Compound  Case  Theory  Remark  Result
amorphous mixed oxide of indium, gallium and zinc in the atomic proportions 4:1:1  O atom (bonded to 1 In, 1 Ga and 1 Zn; 3.55 Å from the defect) at interstitial H (charge -1; as a hydroxyl; nearest metals In at 2.6 Å, In at 2.7 Å, In at 2.7 Å, In at 2.7 Å and In at 2.7 Å)  r2SCAN meta-GGA  such values missed their lab check; a learned potential made the glass; the structure isn't a minimum in HSE06; it may ionize in a larger cell; metals trap two of the electrons, and in HSE06 such forms are almost never as stable as charge +1  ¹⁷O C_Q 4.15 MHz; η (EFG) 0.10
amorphous In-Ga-Zn oxide (In:Ga:Zn = 2:3:1)  O atom (bonded to 2 Ga and 1 Zn; 3.87 Å from the defect) at an O vacancy with one H 4.2 Å away (charge -1; as H on metal; the missing O was bonded to 2 In and 2 Ga; the metals nearest to the vacant site are In at 1.6 Å, Zn at 1.8 Å, Ga at 1.9 Å, Ga at 3.1 Å and Ga at 3.6 Å)  HSE06 on r2SCAN geometries  such values missed their lab check; a learned potential made the glass; it may ionize in a larger cell; metals trap two of the electrons, and in HSE06 such forms are almost never as stable as charge +1  ¹⁷O C_Q 6.39 MHz